{"compound": "4H-SiC", "space_group": "P63mc", "system": "vanadium (V, which isn't a vacancy) on Si's site next to a vacancy of Si, on the hexagonal site of Si and the quasi-cubic site of Si, net spin 1 μB at charge 0 and 2 μB at charge -1", "method": "DFT (r2SCAN)", "remark": "the same atoms are lower as another defect; the spin is unsure; may be a broken-symmetry spin state; such values missed their lab check", "emission FWHM at 0 K for electron capture in charge state 0 [eV]": 0.33, "emission linewidth at 0 K for hole capture by the -1 charge state [eV]": 0.32}